Calculated properties

formula	symmetry	system	theory	remark	result
Mg6Cr2RhV9O24	C2/m	(011) surface	DFT-r2SCAN	on (011), with the saddle 0.35 eV below the gas	activation barrier Ea for dissociative adsorption of CH₄(g) calculated with the r2SCAN functional 0.00 eV
Cs₃K₃Ge₄O (112̄0) surface	P6₃mc, No. 186	-	DFT-r2SCAN	on (11−20), C next to Cs, H to Cs and O	activation barrier Ea for dissociative adsorption of CH₄(g) calculated with the r2SCAN functional 0.32 eV; activation barrier Ea for CH₄(ads) dissociation calculated with the r2SCAN functional 0.45 eV; transition-state energy ETS for dissociative adsorption of CH₄ (r²SCAN) 0.32 eV
Sc₃Hf₂Sn₃ (0001) surface	P6₃/mcm, No. 193	-	DFT-r2SCAN	on (0001), next to Hf	activation barrier Ea for dissociative adsorption of CH₄(g) calculated with the r2SCAN functional 0.28 eV; activation barrier Ea for CH₄(ads) dissociation calculated with the r2SCAN functional 0.54 eV; transition-state energy ETS for dissociative adsorption of CH₄ (r²SCAN) 0.28 eV
La2Os	Pnma	(010) surface	DFT-r2SCAN	on (010), C next to La, H to La and Os	activation barrier Ea for dissociative adsorption of CH₄(g) calculated with the r2SCAN functional 0.66 eV; transition-state energy ETS for dissociative adsorption of CH₄ (r²SCAN) 0.66 eV; dissociative chemisorption energy of CH₄ with fragments on neighbouring sites at the r²SCAN level -0.64 eV